Calculated properties

formula & symmetry & method & quadrupole coupling size (K) [MHz] & highest NQR line (K) [MHz] & field gradient Vzz (Nb) [×10²¹ V/m²] & field gradient's asymmetry (Nb) & quadrupole coupling size (Nb) [MHz] & highest NQR line (Nb) [MHz] \\
\hline
CsKNbSeS₂ & P1̄ & r2SCAN+rVV10 & 1.29 & 0.680 & -9.63 & 0.69 & 74.5 & 11.9 \\